Calculations on AlB2-type MgB2 (space group P6/mmm) with PET-OMat-S (machine-learned potential) yield a formation energy from the elements of -0.12 eV atom⁻¹. Measurements on it find a formation enthalpy of -0.192 eV/atom (298 K).

Calculations on PdGe (space group P63/mmc) (started as NiAs type) with PBE yield a formation energy from the elements of -0.36 eV atom⁻¹.

Calculations on monoclinic ordered SbSBr0.25I0.75 (space group Pm, no. 6) with PET-OMat-S+D3(BJ) (machine-learned potential) yield a formation energy from the elements of -0.57 eV atom⁻¹.

With PET-OMat-S (machine-learned potential), we obtain for trigonal InBNSb (space group P3m1, no. 156) a formation energy from the elements of 0.15 eV atom⁻¹.

With LDA, we obtain for orthorhombic AuLaBaSi3 (space group Amm2, no. 38) a formation energy from the elements of -0.66 eV atom⁻¹.

Calculations on orthorhombic HfSnS4 (space group Cmmm, no. 65) with r²SCAN (remark: doubtful: it includes the strain energy of another functional's geometry) yield a formation energy from the elements of -1.03 eV atom⁻¹.

With PBE, we obtain for Ti3Nb2Mn7 (space group P-3m1) a formation energy from the elements of -0.18 eV atom⁻¹.

With PBE, we obtain for tetragonal ordered Hf0.5Zr0.5O2 (space group I41/a, no. 88) a formation energy from the elements of -3.41 eV atom⁻¹.

With WC, we obtain for tetragonal NiCo2Pd (space group P4/mmm, no. 123) (remark: doubtful: it includes the strain energy of another functional's geometry) a formation energy from the elements of 0.08 eV atom⁻¹.

Calculations on Ti2MoNbRu4 (space group Pmmm) with PET-MAD-S 1.6 (machine-learned potential) yield a formation energy from the elements of -0.43 eV atom⁻¹.

Calculations on tetragonal ordered ZnS0.5Se0.5 (space group P4/nmm, no. 129) with PET-MAD-S 1.6 (machine-learned potential) yield a formation energy from the elements of -0.62 eV atom⁻¹.

Calculations on cubic PtZrGe (space group F-43m, no. 216) with LDA yield a formation energy from the elements of -1.05 eV atom⁻¹.

Calculations on tetragonal NbZr2Ba3O9 (space group P4/mmm, no. 123) with SevenNet-0 (machine-learned potential) yield a formation energy from the elements of -3.11 eV atom⁻¹.

Calculations on rhombohedral Nb6TaN7 (space group R-3, no. 148) with r²SCAN+SOC (remark: doubtful: it includes the strain energy of another functional's geometry) yield a formation energy from the elements of -1.12 eV atom⁻¹.

Calculations on LaSnAlTiO6 (space group F-43m) with AM05 (remark: doubtful: it includes the strain energy of another functional's geometry) yield a formation energy from the elements of -2.92 eV atom⁻¹.

Calculations on monoclinic SnBaS2 (space group P21/c, no. 14) with PBEsol yield a formation energy from the elements of -1.36 eV atom⁻¹.